Simulation summary

r²SCAN gives B on Si's site next to C on O's site in alpha-quartz SiO2 in P3221 (charge +1) a Bader charge of Si (one atom 4.1 Å from the defect's centre) of 3.24 e, a Bader charge of O (one atom 4.1 Å from the defect's centre) of -1.59 e, a Bader charge of O (one atom 4.3 Å from the defect's centre) of -1.61 e and a Bader charge of O (one atom 4.4 Å from the defect's centre) of -1.61 e.